Calculated properties

At the PBEsol level, SrYCo₄C₄ in F222 shows a ρ_calc of 6.771 g cm⁻³, an average nearest-neighbour interatomic distance of 2.056 angstrom, a unit-cell parameter a of 5.821 angstrom, a lattice parameter b of 8.642 angstrom, a length of lattice vector c of 8.976 angstrom and an avg. NN distance at the Co site (4 neighbors) of 1.931 angstrom.